HSE06 hybrid DFT gives Si on Hf's site next to Zr on Hf's site in HfO2 [Pca21] a pairing energy for Fermi level at the host's own trapped hole's level (positive = bound) of 0.02 eV, a pairing energy for EF at midgap (positive = bound) of 0.02 eV, a pairing energy for EF at the CBM (positive = bound) of -0.37 eV and a pairing energy for neutral defects (positive = bound) of 0.02 eV.
HSE06 hybrid DFT gives the C–vacancy complex (CO–VO) in alpha-quartz silica (remark: C_O–v_O(-1) has rearranged away from the named sites) a pairing energy for C_O′ + V_O^× -> (C_O-V_O)′ (positive = bound) of 1.72 eV.
PBE0 gives the C–C complex (CN–CN) in w-aluminum nitride a pairing energy for C_N^• + C_N^• -> (C_N-C_N)^•• (positive = bound) of 2.11 eV, a pairing energy for C_N^× + C_N^× -> (C_N-C_N)^× (positive = bound) of 0.59 eV, a pairing energy for C_N′ + C_N^× -> (C_N-C_N)′ (positive = bound) of 0.49 eV and a pairing energy for C_N′ + C_N′ -> (C_N-C_N)′′ (positive = bound) of -0.57 eV.
HSE06 hybrid DFT predicts that the vacancy–vacancy complex (VO–VZr) in ordered Hf0.5Zr0.5O2 [#7] (ordered alloy) (remark: the host may rearrange around v_O–v_Zr(+2); a lower state of v_O–v_Zr(+2) may be missing; v_Zr(0) can rearrange into a lower defect; the host may rearrange around v_Zr(0); v_Zr can rearrange into a lower defect) has a pairing energy for Fermi level at the host's own trapped hole's level (positive = bound) of 1.44 eV.
HSE06 hybrid DFT predicts that the Mg–vacancy complex (MgGa–VGa) in zinc-blende gallium phosphide [#216] (remark: Mg_Ga–v_Ga(-1) can rearrange into a lower defect; Mg_Ga–v_Ga can rearrange into a lower defect; v_Ga can rearrange into a lower defect) has a pairing energy for Mg_Ga′ + V_Ga^× -> (Mg_Ga-V_Ga)′ (positive = bound) of 0.43 eV.
HSE06 hybrid DFT gives the N–W complex (NS–WMo) in 2H-molybdenum disulphide a pairing energy for N_S^× + W_Mo^× -> (N_S-W_Mo)^× (positive = bound) of 0.07 eV and a pairing energy for N_S′ + W_Mo^× -> (N_S-W_Mo)′ (positive = bound) of 0.07 eV.
HSE06 hybrid DFT predicts that the F–N complex (FO–NO) in cubic scandia [#206] (remark: the host may rearrange around F_O–N_O(+5)) has a pairing energy for Fermi level at the host's own trapped hole's level (positive = bound) of -0.97 eV.
HSE06 hybrid DFT gives the N–Ga complex (N_O–Ga_i) in β-gallium(III) oxide [#12] a pairing energy for EF at midgap (positive = bound) of 1.83 eV, a pairing energy for EF at the CBM (positive = bound) of 1.05 eV and a pairing energy for neutral defects (positive = bound) of 2.76 eV.